Computed values

With rev-vdW-DF2, we obtain for the band of the O-H stretch of OH bonded to Hf (the higher in wavenumber of 2 such; one mode per cell) at the reacting site after the step Hf-O-H* + SiH(NMe2)3 → Hf-O-SiH(NMe2)2* + HNMe2 (earlier: HfCl4 binds at O-H and loses Cl as HCl, then H2O replaces the grafted group's Cl with OH, releasing HCl (three times)) on α-cristobalite SiO2(101) with 4.9 single silanols per nm² (1.6 nm² cell) (remark: not checked against measurements; the product may have lower forms) an out-of-plane IR intensity per cell of 7.8 km/mol.